Calculated properties

compound	space group	method	elastic constant C44 [GPa]	Poisson's ratio (Hill average)	longitudinal speed of sound in a polycrystal [km/s]	transverse speed of sound in a polycrystal [km/s]	elastic Debye temperature [K]
Fe2Pd9Pt	P4/mmm, no. 123	MACE-MPA-0 (machine-learned potential)	99.18	0.321	4.801	2.466	333.6
SrCaSn2O6	P4/mmm	MACE-MPA-0 (machine-learned potential)	70.74	0.262	6.758	3.840	531.6